Formula	Symmetry	System	Method	Electron effective mass [m_e]
Na2AuGaF6	C2/m	+0.5% biaxial strain parallel to (100)	GGA-PBEsol	0.83